[r²SCAN] AlGaN2(0001)/NbRh3 interface: interface energy = 1.90 J/m²
[r²SCAN] diamond(100)/ZrRu2 interface: interface energy = 3.21 J/m²
[r²SCAN] Si(100)/GdSi interface, with interfacial Ga: interface energy = 0.74 J/m²
[r²SCAN+rVV10] ScB2(10−11)–Pd(111) interface: spacing = 1.87 Å
[r²SCAN] crystalline Nb3TaN4 on amorphous ZrO2 with 4.5 O/nm² between them (remark: a learned potential made the glass): work function of the parted electrode = 6.254 eV
[r²SCAN+rVV10] orthorhombic MgTe2O5(010) with a hexagonal NbN(10-10) overlayer: shortest distance across = 2.09 Å, interface dipole = 0.33 eV
[r²SCAN+rVV10] rhombohedral YOF(0001) with a TiSi2(010) (Fddd) overlayer: shortest distance across = 2.01 Å, interface dipole = 1.52 eV
[r²SCAN] NiAl on Ge(001): interface energy = 1.24 J/m²